Calculated properties

Within r2SCAN, Al on Zn's site in zinc-blende ZnSe in F-43m (charge +1) is found to have a Bader charge of Se (mean over 4 atoms 2.4 Å from the defect's centre) of -1.06 e and a Bader charge of Zn (mean over 11 atoms 4.0 Å from the defect's centre) of 0.80 e.